Computed values

Q: What does HSEsol give for Ti₃Sn (Pm-3m) (+0.5% uniaxial strain along [111]) (remark: without LO-TO splitting)?
A: The maximum zone-center phonon frequency (no LO-TO splitting) is 266 1/cm.

Task: estimate the r2SCAN meta-GGA result for LaPdZnSi2 (I-4m2) (on the lattice of LaPdZnGe2).
Answer: mean nearest-neighbor separation 2.670 Å and mean bond length between the Si site and its 5 nearest neighbours 2.545 Å